DFT results

Q: What does LAK on r²SCAN geometries give for a Ga atom (neighbours O at 1.86, 1.87, 1.88 and 1.89 Å; nearest metal Ga at 3.10 Å; 4.35 Å from the defect) at an O vacancy holding one H (charge 0; as H on metal; the missing O was bonded to 2 In and 1 Ga; nearest metals In at 2.0 Å, Zn at 2.2 Å, Zn at 2.6 Å, Zn at 2.7 Å and Ga at 2.9 Å) in a-InGaZnO₄ cooled at a rate of 270 × 10¹² K/s (remark: a learned potential made the glass; it may ionize in a larger cell)?
A: The s-orbital spin population in the atom's PAW sphere is 0.002 electrons, the l = 1 projected spin population in the atom's PAW augmentation sphere is 0.001 electrons and the d spin density integrated over the atom's PAW sphere is 0.000 electrons.